Simulation summary

[derived from first-order quasi-harmonic phonons in HSE06 (with r2SCAN's k-mesh correction)] YbBr2 [Pnnm, No. 58]: abs(mean α_L − 17 × 10⁻⁶/K) at 300 K (HSE06) = 6.30 ppm/K